Simulation summary

Sr2Sc3InO8 (Cm) by B3LYP → theoretical lowest direct bandgap 5.107 eV
rocksalt BaO (Fm-3m, no. 225), uniaxial strain ε = +1.6% along [001] by r2SCAN → theoretical lowest direct bandgap 2.341 eV [experimental value: unstrained BaO (NaCl type, Fm-3m): smallest direct gap = 3.98 eV (single crystal, 2 K, direct gap at X point)]